ordered Mg1.5Zn0.5SiO4 (Cm) / HSE / average distance between Mg and its 4 nearest neighbours: 2.044 Å / average distance between Zn and its 4 nearest neighbours: 2.067 Å